Nb (space group Im-3m), +1.6% biaxial strain in the (110) plane, other dimensions held by PBEsol (remark: doubtful: two programs disagree under PBEsol) → refractive index at a wavelength of 589 nm 2.996 [observed: unstrained Nb (Im-3m): refractive index = 2.89 (at 506 nm)]
GaIr$_{4}$Sc$_{5}$ (space group P4/mmm, no. 123) by vdW-DF2 → ΔE$_{f}$ -1.05 eV/atom
CGd$_{2}$N$_{2}$O$_{2}$ (space group P$\bar{3}$m1, no. 164), +1.6% biaxial strain parallel to (0001), zero out-of-plane strain by PBEsol → calculated energy gap 2.70 eV
BaCuPS4 (space group I-4), +4.5% biaxial strain in the (001) plane by PBEsol → strain energy per atom 13.43 meV atom⁻¹, mean in-plane normal stress in the tension-positive convention 2.092 GPa
BaP$_{2}$Rh$_{2}$ (space group I4/mmm, no. 139) by PBEsol → mean atomic volume 19.2 Å³/atom
Ir$_{2}$SSeSn$_{2}$ (space group Pc, no. 7), -1.2% isotropic strain within the (010) plane by SevenNet-0 (machine-learned potential) → mean atomic volume 19.7 Å³/atom
TaW3C2N2 (space group Cm) by r2SCAN → shortest C–X distance (X in the first shell) 2.181 angstrom, distance from C to its farthest first-shell neighbor 2.214 angstrom
CGe$_{2}$Si (space group R$\bar{3}$m, no. 166), at a pressure of 2 GPa by GFN1-xTB (tight binding) → D(E) averaged from about 0.2 eV below to about 0.2 eV above E$_{F}$ 0.506 states/eV per atom
BaMn$_{2}$PSb (space group I4mm, no. 107), collinear AFM, moments changing sign from one (110) plane to the next by PBEsol → calculated density 6.409 g/cm^3, average nearest-neighbor distance 2.507 angstrom
fluorite-type silica by PBEsol+D3(BJ) (remark: doubtful: it includes the strain energy of another functional's geometry) → E − E(P3121) 1070 meV atom⁻¹
InSeS (space group C2/m) by rVV10 (remark: without LO-TO splitting) → highest Γ-point phonon frequency 291 1/cm
Ag$_{2}$Au$_{2}$In (space group C2/c, no. 15) by PET-OMat-S (machine-learned potential) → ΔE$_{f}$ -0.13 eV/atom
Rb3KCu2Sb2 (rubidium potassium copper antimonide) (space group Pm, No. 6), -3.6% uniaxial deformation along [100] by PBEsol → mean atomic volume 33.9 Å³/atom
AuFe$_{2}$NW (space group P4/mmm, no. 123) by PBEsol (remark: not the ground state) → D(E) averaged from about 0.2 eV below to about 0.2 eV above E$_{F}$ 0.936 states/eV per atom, spin polarisation of the electronic states near the Fermi level -37.87 %, maximum site-projected spin moment 2.318 Bohr magnetons, M$_{orb}$ for the most magnetic atomic species 0.099 Bohr magnetons
CrN$_{4}$TiW$_{2}$ (space group P3m1, no. 156), P3m1 configuration, 4% heteroatomic pairs by r2SCAN → calculated energy gap 0.00 eV
tantalum dioxide (space group Fmm2, no. 42) by SOGGA → D(E) averaged from about 0.2 eV below to about 0.2 eV above E$_{F}$ 0.574 states/eV per atom, average v$_{F}$ 2.370 10⁵ m/s
Co$_{3}$Pd$_{8}$ (space group C2/m, no. 12) by PBEsol → magnetic moment per atom 0.80 μB/atom
1T-vanadium disulfide (space group P$\bar{3}$m1, no. 164), at a pressure of 6 GPa by r2SCAN+D3(BJ) → D(E) averaged from about 0.2 eV below to about 0.2 eV above E$_{F}$ 0.665 states/eV per atom, average v$_{F}$ 3.514 10⁵ m/s
AgCu$_{3}$Ga$_{4}$Pt$_{8}$ (space group Immm, no. 71), at a pressure of 2.5 GPa by r2SCAN → distance from Cu to its farthest first-shell neighbor 2.950 angstrom, relative volume change -1.152 %
BaNbS$_{3}$ (space group Pm$\bar{3}$m, no. 221), +1% isotropic strain within the (001) plane by HSE06 → D(E) averaged from about 0.2 eV below to about 0.2 eV above E$_{F}$ 0.233 states/eV per atom, strain energy per atom 2.774 meV atom⁻¹, mean in-plane normal stress in the tension-positive convention 1.895 GPa
trimanganese silicide (space group Pm$\bar{3}$n, no. 223), collinear AFM, moments changing sign from one (111) plane to the next by MS-B86bl → magnetic moment per atom 0.00 μB/atom
CZTS (space group Ama2, no. 40), +2.4% [100] uniaxial strain by r2SCAN → lattice constant a 7.852 angstrom, unit cell dimension b 7.711 angstrom, lattice parameter c 10.63 angstrom, calculated density 4.535 g/cm^3, average nearest-neighbor distance 2.307 angstrom, shortest S–X distance (X in the first shell) 2.239 angstrom [observed: unstrained Cu2ZnSnS4 (tetragonal, I-4): density = 4.49 g/cm³ (directly measured density)]
MoNTa (space group P4/nmm, no. 129), +2% [001] uniaxial strain by HSE06 → calculated energy gap 0.00 eV
BiGaNb$_{2}$Rh$_{2}$ (space group I$\bar{4}$2d, no. 122) by PBEsol+DMFT → largest screened d-shell local moment in the paramagnetic phase 0.000 Bohr magnetons, largest instantaneous d-electron local moment 1.731 Bohr magnetons